Computed values

Calculations on Ba<sub>4</sub>Mg<sub>2</sub>AsO<sub>5</sub> [P1] (long dopant–dopant distance) with HSE (remark: doubtful: it includes the strain energy of another functional's geometry) yield an interaction energy of the pair (negative for attraction) of -3.459 eV.